Relaxed structures from a DFT study of interstitial F at the Lomer edge dislocation in Ge (Fd-3m)

They can include metastable forms and reference structures, such as a clean host or a free molecule. Learned potentials proposed many of the starting structures, and made any amorphous part.

The defect in the dipole's cell (FGe560, charge +3), relaxed in r2SCAN:
561
Lattice="19.962 -20.1924 -2.0262 19.9653 20.1924 1.9898 0 0 16.0607" pbc="T T T"
Ge 20.09 -18.015 -0.005
Ge 22.185 -16.574 -0.018
Ge 18.26 -16.47 0.012
Ge 20.507 -12.253 -0.017
Ge 24.507 -12.267 -0.024
Ge 16.598 -12.2 -0.015
Ge 12.661 -12.079 -0.015
Ge 10.645 -10.762 -0.01
Ge 14.67 -10.76 -0.017
Ge 18.571 -10.784 -0.019
Ge 22.512 -10.807 -0.024
Ge 26.571 -10.847 -0.026
Ge 8.634 -6.777 -0.007
Ge 12.633 -6.775 -0.013
Ge 16.516 -6.607 -0.018
Ge 20.392 -6.484 -0.024
Ge 24.422 -6.448 -0.027
Ge 28.535 -6.325 -0.028
Ge 32.646 -6.321 -0.03
Ge 10.635 -5.482 -0.008
Ge 6.768 -5.272 -0.006
Ge 14.505 -5.268 -0.012
Ge 18.355 -5.051 -0.02
Ge 22.334 -5.025 -0.024
Ge 26.391 -4.954 -0.027
Ge 34.798 -4.966 -0.032
Ge 30.582 -4.809 -0.029
Ge 9.395 -1.321 -0.008
Ge 11.884 -1.322 -0.006
Ge 1.67 -0.75 -0.001
Ge 5.658 -0.827 -0.003
Ge 15.637 -0.824 -0.016
Ge 32.787 -0.837 -0.033
Ge 19.673 -0.744 -0.021
Ge 23.717 -0.688 -0.025
Ge 37.663 -0.726 -0.036
Ge 27.823 -0.555 -0.027
F 34.574 -0.029 -0.03
Ge 19.7 -19.432 1.992
Ge 18.397 -15.082 2.022
Ge 22.352 -15.146 1.992
Ge 20.429 -13.665 1.999
Ge 24.437 -13.731 1.985
Ge 16.524 -13.576 1.989
Ge 10.637 -9.426 1.996
Ge 14.664 -9.42 1.99
Ge 18.567 -9.391 1.989
Ge 22.505 -9.359 1.985
Ge 26.566 -9.346 1.983
Ge 30.602 -9.34 1.981
Ge 8.623 -8.108 2.002
Ge 12.658 -8.105 1.996
Ge 16.594 -7.976 1.991
Ge 20.494 -7.91 1.986
Ge 24.503 -7.912 1.983
Ge 28.574 -7.835 1.984
Ge 10.633 -4.181 1.999
Ge 6.859 -3.912 2.002
Ge 14.408 -3.91 1.995
Ge 18.159 -3.635 1.985
Ge 22.146 -3.593 1.982
Ge 26.254 -3.494 1.981
Ge 34.926 -3.491 1.964
Ge 30.529 -3.32 2.013
Ge 8.861 -2.607 1.999
Ge 12.408 -2.608 2.003
Ge 5.188 -2.22 2.005
Ge 16.087 -2.218 1.993
Ge 20.044 -2.149 1.989
Ge 24.064 -2.104 1.985
Ge 37.141 -2.092 1.98
Ge 28.22 -1.97 1.989
Ge 8.282 1.968 2.003
Ge 13.005 1.965 1.996
Ge 4.128 2.115 2.009
Ge 17.172 2.107 1.992
Ge 21.196 2.155 1.988
Ge 25.155 2.223 1.984
Ge 28.826 2.634 1.994
Ge 32.399 2.568 1.986
Ge 10.642 3.24 1.999
Ge 6.317 3.5 2.002
Ge 14.976 3.49 1.998
Ge 19.092 3.596 1.996
Ge 23.083 3.641 1.992
Ge 26.823 3.927 1.988
Ge 34.386 3.913 1.962
Ge 30.635 4.168 1.974
Ge 8.621 7.827 2
Ge 12.666 7.824 1.997
Ge 16.744 7.917 1.996
Ge 20.751 7.917 1.992
Ge 24.65 7.984 1.986
Ge 28.592 8.105 1.979
Ge 10.642 9.333 1.998
Ge 14.676 9.342 1.996
Ge 18.742 9.369 1.995
Ge 22.678 9.4 1.989
Ge 26.586 9.424 1.986
Ge 24.722 13.579 1.987
Ge 16.82 13.74 1.994
Ge 20.849 13.702 1.992
Ge 22.888 15.134 1.989
Ge 18.907 15.162 1.991
Ge 32.846 -2.092 2.07
Ge 36.163 2.338 2.078
Ge 20.058 -18.027 4
Ge 22.162 -16.585 3.994
Ge 18.181 -16.541 3.996
Ge 24.506 -12.267 3.993
Ge 16.593 -12.204 3.997
Ge 20.507 -12.25 4.005
Ge 12.661 -12.08 4.001
Ge 10.645 -10.763 4.005
Ge 14.669 -10.759 4
Ge 18.567 -10.786 3.996
Ge 22.513 -10.805 3.996
Ge 26.571 -10.847 3.991
Ge 8.634 -6.778 4.009
Ge 12.633 -6.775 4.002
Ge 16.515 -6.606 3.997
Ge 20.392 -6.484 3.992
Ge 24.424 -6.446 3.99
Ge 28.534 -6.33 4
Ge 32.653 -6.314 3.987
Ge 10.635 -5.482 4.007
Ge 6.768 -5.273 4.01
Ge 14.505 -5.268 4.004
Ge 18.355 -5.05 3.995
Ge 22.334 -5.026 3.992
Ge 26.393 -4.953 3.992
Ge 34.809 -4.951 3.983
Ge 30.576 -4.819 4.02
Ge 9.389 -1.32 4.007
Ge 11.88 -1.32 4.009
Ge 5.638 -0.826 4.013
Ge 15.636 -0.824 3.999
Ge 1.613 -0.745 4.015
Ge 19.673 -0.744 3.994
Ge 23.72 -0.687 3.991
Ge 37.511 -0.683 3.986
Ge 33.364 -0.558 3.981
Ge 27.823 -0.549 3.993
Ge 7.864 0.553 4.01
Ge 13.412 0.55 4.005
Ge 3.767 0.696 4.014
Ge 17.519 0.691 4.002
Ge 21.566 0.75 3.998
Ge 25.6 0.829 3.994
Ge 35.627 0.819 3.985
Ge 29.351 1.322 3.986
Ge 31.842 1.312 4
Ge 10.643 4.774 4.007
Ge 6.443 4.96 4.011
Ge 14.846 4.953 4.004
Ge 18.907 5.03 4.001
Ge 22.888 5.057 3.997
Ge 26.734 5.281 3.994
Ge 34.474 5.271 3.98
Ge 30.62 5.478 3.981
Ge 8.596 6.31 4.008
Ge 12.691 6.306 4.005
Ge 16.817 6.449 4.004
Ge 20.849 6.489 4.001
Ge 24.724 6.618 3.997
Ge 28.618 6.772 3.985
Ge 32.614 6.783 3.984
Ge 14.678 10.845 4.004
Ge 18.744 10.822 4.001
Ge 22.677 10.794 3.996
Ge 26.579 10.764 3.992
Ge 24.652 12.208 3.994
Ge 16.742 12.273 4.002
Ge 20.75 12.275 3.998
Ge 12.663 12.359 4.008
Ge 23.078 16.55 3.998
Ge 19.09 16.596 3.998
Ge 21.205 18.044 3.996
Ge 19.688 -19.44 6.003
Ge 22.342 -15.152 6
Ge 18.362 -15.124 6.003
Ge 20.404 -13.691 6.001
Ge 24.429 -13.736 5.997
Ge 16.525 -13.574 6.005
Ge 10.637 -9.427 6.011
Ge 14.663 -9.419 6.005
Ge 18.564 -9.392 6.003
Ge 22.508 -9.353 5.998
Ge 26.566 -9.347 6
Ge 30.605 -9.338 5.996
Ge 8.623 -8.108 6.017
Ge 12.657 -8.105 6.011
Ge 16.594 -7.975 6.006
Ge 20.492 -7.911 6
Ge 24.506 -7.909 5.998
Ge 28.574 -7.839 6.004
Ge 10.633 -4.181 6.014
Ge 6.859 -3.912 6.017
Ge 14.407 -3.909 6.01
Ge 18.159 -3.635 6
Ge 22.149 -3.592 5.997
Ge 26.264 -3.489 5.996
Ge 34.951 -3.493 5.992
Ge 30.6 -3.243 5.997
Ge 8.86 -2.607 6.014
Ge 12.407 -2.607 6.017
Ge 5.186 -2.222 6.02
Ge 16.087 -2.218 6.008
Ge 20.045 -2.149 6.004
Ge 24.069 -2.103 6
Ge 37.147 -2.107 5.989
Ge 28.236 -1.966 5.999
Ge 32.978 -1.975 5.995
Ge 8.274 1.968 6.017
Ge 13.003 1.966 6.011
Ge 4.111 2.113 6.021
Ge 17.172 2.107 6.008
Ge 21.196 2.155 6.003
Ge 25.153 2.224 6
Ge 36.065 2.23 5.989
Ge 28.835 2.612 5.993
Ge 32.386 2.607 5.999
Ge 10.638 3.238 6.014
Ge 6.306 3.496 6.017
Ge 14.975 3.49 6.013
Ge 19.092 3.596 6.011
Ge 23.081 3.642 6.007
Ge 26.833 3.914 5.998
Ge 34.387 3.913 5.99
Ge 30.613 4.181 5.993
Ge 8.62 7.827 6.016
Ge 12.667 7.824 6.013
Ge 16.744 7.917 6.011
Ge 20.751 7.917 6.007
Ge 24.649 7.986 6.003
Ge 28.593 8.104 5.992
Ge 10.642 9.333 6.015
Ge 14.676 9.342 6.012
Ge 18.742 9.369 6.01
Ge 22.677 9.401 6.005
Ge 26.586 9.423 6
Ge 24.723 13.577 6.002
Ge 16.821 13.743 6.007
Ge 20.85 13.702 6.006
Ge 22.889 15.132 6.005
Ge 18.91 15.163 6.006
Ge 20.058 -18.028 8.007
Ge 22.162 -16.585 8.006
Ge 18.181 -16.541 8.009
Ge 20.506 -12.251 7.998
Ge 24.503 -12.27 8.003
Ge 16.592 -12.204 8.013
Ge 12.66 -12.08 8.013
Ge 26.568 -10.853 8.003
Ge 10.645 -10.763 8.02
Ge 14.668 -10.759 8.013
Ge 18.567 -10.787 8.011
Ge 22.511 -10.806 8.001
Ge 8.635 -6.778 8.024
Ge 12.633 -6.775 8.017
Ge 16.516 -6.606 8.012
Ge 20.394 -6.483 8.005
Ge 24.428 -6.444 8.004
Ge 28.552 -6.31 8.003
Ge 32.657 -6.309 8.001
Ge 10.635 -5.482 8.023
Ge 6.769 -5.272 8.025
Ge 14.505 -5.268 8.019
Ge 18.356 -5.05 8.01
Ge 22.336 -5.025 8.006
Ge 26.399 -4.951 8.004
Ge 34.814 -4.958 7.999
Ge 30.603 -4.78 8.002
Ge 9.387 -1.319 8.022
Ge 11.879 -1.319 8.024
Ge 5.634 -0.826 8.027
Ge 15.636 -0.824 8.014
Ge 1.607 -0.746 8.029
Ge 19.674 -0.744 8.009
Ge 23.721 -0.687 8.006
Ge 37.497 -0.687 7.994
Ge 33.389 -0.55 7.997
Ge 27.828 -0.548 8.003
Ge 7.861 0.552 8.025
Ge 13.411 0.55 8.02
Ge 3.761 0.695 8.028
Ge 17.519 0.691 8.017
Ge 21.567 0.75 8.013
Ge 25.603 0.829 8.008
Ge 35.62 0.827 7.995
Ge 29.361 1.32 7.998
Ge 31.854 1.314 8
Ge 10.641 4.773 8.021
Ge 6.438 4.958 8.024
Ge 14.846 4.952 8.019
Ge 18.907 5.03 8.016
Ge 22.886 5.058 8.012
Ge 26.738 5.274 8.003
Ge 34.479 5.277 7.997
Ge 30.612 5.484 8
Ge 8.592 6.307 8.022
Ge 12.69 6.305 8.02
Ge 16.817 6.449 8.019
Ge 20.848 6.491 8.017
Ge 24.727 6.614 8.01
Ge 28.613 6.778 8.004
Ge 32.612 6.78 7.998
Ge 14.679 10.846 8.019
Ge 18.744 10.823 8.016
Ge 22.677 10.795 8.011
Ge 26.58 10.762 8.008
Ge 24.653 12.206 8.01
Ge 16.743 12.275 8.016
Ge 20.75 12.276 8.013
Ge 12.667 12.362 8.022
Ge 23.079 16.549 8.012
Ge 19.1 16.595 8.014
Ge 21.204 18.039 8.011
Ge 19.7 -19.433 10.015
Ge 18.396 -15.084 9.985
Ge 22.351 -15.147 10.009
Ge 20.427 -13.666 10.003
Ge 24.436 -13.732 10.011
Ge 16.524 -13.576 10.021
Ge 10.637 -9.427 10.026
Ge 14.664 -9.421 10.02
Ge 18.567 -9.391 10.017
Ge 22.505 -9.359 10.01
Ge 26.564 -9.349 10.006
Ge 30.604 -9.339 10.008
Ge 8.623 -8.108 10.032
Ge 12.658 -8.105 10.026
Ge 16.594 -7.976 10.021
Ge 20.494 -7.91 10.014
Ge 24.503 -7.913 10.01
Ge 28.572 -7.84 10.001
Ge 10.633 -4.181 10.029
Ge 6.859 -3.911 10.032
Ge 14.407 -3.909 10.025
Ge 18.159 -3.635 10.015
Ge 22.149 -3.592 10.012
Ge 26.264 -3.489 10.009
Ge 34.951 -3.493 10.005
Ge 30.6 -3.243 10.006
Ge 8.86 -2.607 10.029
Ge 12.407 -2.606 10.032
Ge 5.186 -2.222 10.035
Ge 16.087 -2.218 10.023
Ge 20.045 -2.149 10.019
Ge 24.068 -2.104 10.014
Ge 37.147 -2.107 10
Ge 28.236 -1.967 10.009
Ge 32.978 -1.975 10.001
Ge 8.274 1.967 10.031
Ge 13.003 1.965 10.026
Ge 4.111 2.112 10.035
Ge 17.172 2.107 10.023
Ge 21.196 2.155 10.018
Ge 25.153 2.225 10.013
Ge 36.065 2.23 10.001
Ge 28.835 2.612 10.002
Ge 32.386 2.607 10.002
Ge 10.638 3.238 10.028
Ge 6.306 3.496 10.031
Ge 14.975 3.49 10.028
Ge 19.092 3.596 10.026
Ge 23.081 3.642 10.022
Ge 26.833 3.914 10.011
Ge 34.387 3.913 10.005
Ge 30.613 4.181 10.008
Ge 8.62 7.826 10.029
Ge 12.667 7.824 10.027
Ge 16.744 7.917 10.026
Ge 20.75 7.918 10.023
Ge 24.649 7.986 10.014
Ge 28.592 8.105 10.013
Ge 10.644 9.332 10.028
Ge 14.677 9.341 10.026
Ge 18.741 9.371 10.025
Ge 22.677 9.402 10.019
Ge 26.586 9.423 10.018
Ge 24.724 13.577 10.017
Ge 16.825 13.74 10.025
Ge 20.851 13.701 10.022
Ge 22.89 15.133 10.02
Ge 18.912 15.162 10.022
Ge 20.09 -18.015 12.011
Ge 22.185 -16.574 12.019
Ge 18.259 -16.471 11.995
Ge 20.507 -12.253 12.02
Ge 24.506 -12.268 12.019
Ge 16.598 -12.2 12.025
Ge 12.661 -12.079 12.029
Ge 10.645 -10.762 12.036
Ge 14.67 -10.76 12.029
Ge 18.571 -10.784 12.025
Ge 22.512 -10.807 12.019
Ge 26.571 -10.848 12.017
Ge 8.634 -6.777 12.039
Ge 12.633 -6.775 12.032
Ge 16.516 -6.607 12.027
Ge 20.393 -6.484 12.021
Ge 24.423 -6.448 12.017
Ge 28.533 -6.331 12.005
Ge 32.653 -6.314 12.014
Ge 10.635 -5.482 12.037
Ge 6.768 -5.272 12.039
Ge 14.505 -5.268 12.033
Ge 18.356 -5.051 12.025
Ge 22.334 -5.026 12.021
Ge 26.392 -4.954 12.015
Ge 34.809 -4.951 12.014
Ge 30.576 -4.819 11.983
Ge 9.388 -1.32 12.037
Ge 11.88 -1.32 12.039
Ge 5.637 -0.826 12.042
Ge 15.636 -0.824 12.029
Ge 1.613 -0.746 12.044
Ge 19.673 -0.744 12.024
Ge 23.719 -0.687 12.02
Ge 37.51 -0.683 12.003
Ge 33.364 -0.558 12.013
Ge 27.822 -0.549 12.012
Ge 7.864 0.553 12.04
Ge 13.412 0.55 12.035
Ge 3.767 0.696 12.043
Ge 17.519 0.691 12.032
Ge 21.566 0.75 12.027
Ge 25.6 0.83 12.022
Ge 35.627 0.818 12.006
Ge 29.351 1.322 12.011
Ge 31.841 1.312 12
Ge 10.643 4.774 12.036
Ge 6.443 4.959 12.037
Ge 14.847 4.952 12.034
Ge 18.907 5.03 12.031
Ge 22.887 5.058 12.027
Ge 26.734 5.281 12.012
Ge 34.474 5.271 12.015
Ge 30.619 5.478 12.018
Ge 8.595 6.308 12.036
Ge 12.691 6.305 12.034
Ge 16.817 6.449 12.034
Ge 20.849 6.49 12.032
Ge 24.724 6.619 12.022
Ge 28.618 6.772 12.023
Ge 32.614 6.783 12.012
Ge 14.679 10.846 12.033
Ge 18.744 10.823 12.033
Ge 22.678 10.793 12.027
Ge 26.579 10.764 12.024
Ge 24.652 12.208 12.025
Ge 16.743 12.275 12.033
Ge 20.751 12.275 12.029
Ge 12.667 12.361 12.032
Ge 23.079 16.549 12.027
Ge 19.1 16.595 12.03
Ge 21.204 18.039 12.026
Ge 32.845 -2.093 13.926
Ge 36.162 2.337 13.913
Ge 19.791 -19.411 14.033
Ge 18.39 -15.094 14.034
Ge 22.353 -15.146 14.031
Ge 20.425 -13.672 14.031
Ge 24.438 -13.731 14.028
Ge 16.534 -13.567 14.036
Ge 10.637 -9.426 14.042
Ge 14.664 -9.42 14.035
Ge 18.567 -9.392 14.033
Ge 22.506 -9.359 14.028
Ge 26.565 -9.347 14.025
Ge 30.602 -9.34 14.023
Ge 8.622 -8.107 14.048
Ge 12.658 -8.105 14.041
Ge 16.595 -7.976 14.036
Ge 20.494 -7.91 14.03
Ge 24.503 -7.912 14.026
Ge 28.574 -7.836 14.021
Ge 10.633 -4.181 14.044
Ge 6.859 -3.912 14.047
Ge 14.408 -3.91 14.04
Ge 18.159 -3.635 14.03
Ge 22.146 -3.593 14.027
Ge 26.254 -3.494 14.024
Ge 34.925 -3.492 14.033
Ge 30.529 -3.321 13.99
Ge 8.861 -2.607 14.045
Ge 12.408 -2.608 14.047
Ge 16.087 -2.218 14.039
Ge 20.044 -2.149 14.034
Ge 24.064 -2.104 14.029
Ge 37.141 -2.093 14.009
Ge 28.219 -1.97 14.018
Ge 8.282 1.968 14.046
Ge 13.005 1.965 14.042
Ge 4.128 2.115 14.047
Ge 17.172 2.107 14.038
Ge 21.196 2.155 14.033
Ge 25.155 2.223 14.029
Ge 28.826 2.634 14.002
Ge 32.399 2.569 14.014
Ge 10.642 3.239 14.043
Ge 6.317 3.499 14.045
Ge 14.976 3.49 14.043
Ge 19.092 3.596 14.041
Ge 23.082 3.641 14.037
Ge 26.823 3.927 14.021
Ge 34.386 3.913 14.032
Ge 30.635 4.169 14.026
Ge 8.621 7.826 14.043
Ge 12.667 7.824 14.042
Ge 16.744 7.917 14.041
Ge 20.751 7.917 14.038
Ge 24.65 7.985 14.031
Ge 28.592 8.105 14.027
Ge 10.643 9.333 14.042
Ge 14.676 9.342 14.041
Ge 18.742 9.369 14.04
Ge 22.678 9.4 14.035
Ge 26.586 9.424 14.033
Ge 24.723 13.578 14.032
Ge 16.821 13.743 14.043
Ge 20.85 13.701 14.038
Ge 22.889 15.133 14.035
Ge 18.911 15.162 14.037
Ge 5.188 -2.22 14.051
Ge 13.413 0.55 16.05
Ge 17.52 0.691 16.047
Ge 21.565 0.75 16.043
Ge 25.6 0.826 16.038
Ge 36.186 1.13 16.026
Ge 31.758 1.333 16.03
Ge 29.289 1.367 16.029
Ge 14.847 4.953 16.05
Ge 18.907 5.03 16.047
Ge 22.888 5.057 16.042
Ge 26.738 5.277 16.033
Ge 34.486 5.286 16.028
Ge 30.619 5.476 16.03
Ge 12.691 6.306 16.05
Ge 16.818 6.449 16.049
Ge 20.849 6.489 16.047
Ge 24.727 6.616 16.04
Ge 28.619 6.772 16.035
Ge 32.613 6.783 16.028
Ge 14.678 10.845 16.049
Ge 18.744 10.822 16.048
Ge 22.677 10.794 16.042
Ge 26.578 10.765 16.038
Ge 24.652 12.208 16.04
Ge 16.742 12.273 16.047
Ge 20.75 12.275 16.045
Ge 12.663 12.359 16.046
Ge 19.09 16.596 16.046
Ge 23.078 16.55 16.042
Ge 21.204 18.044 16.042
Ge 7.877 0.554 16.055
Ge 3.8 0.701 16.059
Ge 10.644 4.774 16.051
Ge 6.444 4.96 16.054
Ge 8.596 6.31 16.052
